Simulation summary

(H3O)Sc(H5O2)F5·2H2O [Pc]; r²SCAN+rVV10; average Bader volume of Sc: 8.0 Å³; average Bader volume of O: 18.9 Å³; average Bader volume of H: 1.5 Å³; average Bader volume of F: 16.4 Å³
intermetallic Mg2Ag9Sn [P4/mmm]; r²SCAN; absorptive part of the interband relative permittivity at 0.5 eV: 130; absorptive part of the interband relative permittivity at 0.75 eV: 54; absorptive part of the interband relative permittivity at 1 eV: 23; absorptive part of the interband relative permittivity at 1.25 eV: 17; absorptive part of the interband relative permittivity at 1.5 eV: 11; absorptive part of the interband relative permittivity at 2 eV: 6.6
strontium americium vanadium oxide SrAmVO4 [I4mm]; r²SCAN+U; L*: 36; CIELAB a*: -4; b* value: -13; colour coordinate C* (CIELAB): 14
Ba2MgAu3Sb4 [P-4m2]; r²SCAN+rVV10; Re(ε) at 633 nm: 9.4; imaginary part of the dielectric function at 633 nm: 14
Ba3Ir(CN)3 [P63/m]; r²SCAN; bulk modulus K: 55 GPa
intermetallic La2AgIn [Fm-3m]; r²SCAN; absorptive part of the interband relative permittivity at 0.5 eV: 32; absorptive part of the interband relative permittivity at 0.75 eV: 61; absorptive part of the interband relative permittivity at 1 eV: 37; absorptive part of the interband relative permittivity at 1.25 eV: 27; absorptive part of the interband relative permittivity at 1.5 eV: 23; absorptive part of the interband relative permittivity at 2 eV: 18
zirconium palladium antimonide ZrPd7Sb2 [I4/mmm]; r²SCAN; N(EF): 0.32 per eV per atom
rubidium potassium europium iodide Rb2KEuI6 [C2/m]; r²SCAN+rVV10; saturation magnetisation μ_0M_s: 0.15 T; spin polarization at EF: 99 %
Pd8Zn2In [C2/m]; r²SCAN; volume-normalized absorption cross section of a small nanosphere in water (400–700 nm): 19 μm²/μm³; volume-normalized absorption cross section of a small nanosphere in water (700–1350 nm): 4.4 μm²/μm³
Rb2PbThSe4 [P2/m]; r²SCAN+rVV10; m* of holes at 9° from the a-axis: 0.40 m0; hole effective mass along the b axis: 1.1 m0; hole mass 9° off the ab-plane normal: 2.4 m0
MnAu6Al [I4/mmm]; r²SCAN; absorptive part of the interband relative permittivity at 0.5 eV: 68; absorptive part of the interband relative permittivity at 0.75 eV: 37; absorptive part of the interband relative permittivity at 1 eV: 25; absorptive part of the interband relative permittivity at 1.25 eV: 24; absorptive part of the interband relative permittivity at 1.5 eV: 19; absorptive part of the interband relative permittivity at 2 eV: 11
intermetallic Rh5Zn6 [Immm]; r²SCAN; Re(ε) at 633 nm: -5.7; imaginary part of the dielectric function at 633 nm: 17
intermetallic Sr3Ag2Au4 [C2/m]; r²SCAN; Ag-site Vzz: 7.55 ×10²¹ V/m²; ηQ(Ag): 0.02
thallium manganese chromium selenide TlMnCrSe3 [P2_1/m]; r²SCAN; ⟨q_Bader⟩(Tl): 0.61 e; ⟨q_Bader⟩(Mn): 0.99 e; ⟨q_Bader⟩(Cr): 1.24 e; ⟨q_Bader⟩(Se): -0.95 e
copper nickel fluoride Cu2NiF6 [C2/m]; r²SCAN+U; Cu-site Vzz: -24.8 ×10²¹ V/m²; ηQ(Cu): 0.05; magnitude of e²qQ/h at the Cu site: 132 MHz; highest NQR transition frequency for Cu: 66.0 MHz; Ni-site Vzz: 4.46 ×10²¹ V/m²; ηQ(Ni): 0.01
CsHfPS5 [P-1]; r²SCAN+rVV10; cell volume per atom: 27.2 Å^3/atom
lithium technetium oxide Li3TcO4 [Pmmn]; r²SCAN; ⟨q_Bader⟩(Li): 0.90 e; ⟨q_Bader⟩(Tc): 2.24 e; ⟨q_Bader⟩(O): -1.23 e
calcium palladium arsenide Ca2Pd3As3 [Immm]; r²SCAN; Re(ε) at 633 nm: -0.26; imaginary part of the dielectric function at 633 nm: 13
lanthanum copper oxide LaCuO3 [P2_1/c]; r²SCAN; lanthanum 5d occupation number per atom: 1.1; occupied La 5d band centre relative to the VBM: -2.67 eV; lanthanum 4f occupation number per atom: 0.2; occupied La 4f band centre relative to the VBM: -1.68 eV; copper 3d occupation number per atom: 9.0; occupied Cu 3d band centre relative to the VBM: -2.96 eV
HfNi9Ge2 [P4/mmm]; r²SCAN; N(EF): 0.41 per eV per atom
cesium thallium strontium bromide Cs3Tl3SrBr8 [R-3m]; r²SCAN+rVV10; calculated direct band gap with SOC: 3.81 eV
intermetallic HfZn4 [Imma]; r²SCAN; hafnium 5d density of states at the Fermi energy per eV per hafnium atom: 1.26; zinc 3d density of states at the Fermi energy per eV per zinc atom: 0.016
intermetallic Sc4Co2CuZn [R-3m]; r²SCAN; Co-site Vzz: 0.10 ×10²¹ V/m²; ηQ(Co): 0.00; magnitude of e²qQ/h at the Co site: 1.05 MHz; highest NQR transition frequency for Co: 0.224 MHz; Cu-site Vzz: 0.16 ×10²¹ V/m²; ηQ(Cu): 0.00
intermetallic Hf5ZnIn4 [P4/mmm]; r²SCAN; minimum Hf–Zn interatomic distance: 2.87 Å; NN Hf–Hf separation: 3.09 Å; NN In–In separation: 3.09 Å